Q: What does HSE06 give for calcium lutetium copper sulfide (CaLuCuS3) [Cmcm, no. 63]?
A: The mean atomic volume is 20 Å^3/atom.

Task: estimate the r2SCAN result for lanthanum beryllium chromium sulfide (La3BeCrS7) [P63, no. 173].
Answer: largest local moment 2.66 μB, saturation magnetisation μ_0M_s 0.00 T and ferromagnetic stabilization energy relative to the lowest competing magnetic order -60 meV per magnetic atom

Task: estimate the r2SCAN result for calcium gallium arsenide (CaGaAs) [Pnma, no. 62].
Answer: elastic shear modulus 29.3 GPa and Young modulus 74 GPa

Task: estimate the r2SCAN+rVV10 result for praseodymium europium telluride (PrEuTe2) [R-3m, no. 166] (remark: 4f moments left out; the magnetic order is undecided).
Answer: net magnetization 1.7 μB/atom

Q: What does r2SCAN give for the Mn-Pt-Ga compound Mn2Pt5Ga [Pbam, no. 55]?
A: The theoretical E_g is 0.0 eV.

Q: What does r2SCAN give for the Ti-Pd-Cu compound Ti2PdCu2 [Immm, no. 71]?
A: The ρ is 7.74 g/cm^3, the E_compound − E_competing phases is 76 meV atom⁻¹, the cohesive energy (E_coh) is 4.51 eV per atom and the density of states at the Fermi energy is 0.63 per eV per atom.

Task: estimate the r2SCAN+U result for orthorhombic VCaO3 [Pnma, no. 62].
Answer: bulk modulus K 185 GPa

Q: What does G0W0@r2SCAN give for Cd3TeS2 [Fdd2, no. 43]?
A: The min. E_g^dir (G0W0, r2SCAN start) is 1.86 eV and the G₀W₀/r²SCAN gap difference E_g(direct) − E_g(fundamental) is 0.00 eV.

Task: estimate the derived from G0W0@HSE06 result for SnPr2Si2S8 [Cc, no. 9] (remark: 4f levels left out).
Answer: band gap increase from HSE06 to G0W0 0.72 eV

Q: What does r2SCAN give for Mg2TeO5 [C2/c, no. 15]?
A: The mean atomic volume is 11 Å^3/atom.

Task: estimate the r2SCAN result for a (001)-oriented surface of Sc-Mn-Al compound Sc2Mn3Al [C2, no. 5].
Answer: γ_surf 1.7 J/m²

Q: What does the RPA on a reaction (on r2SCAN's orbitals, with some energies from r2SCAN) give for magnesium manganese germanide (MgMnGe) [P4/nmm, no. 129] (remark: with the correction of another form of a product)?
A: The RPA energy released on N2 uptake is 2.88 eV per molecule.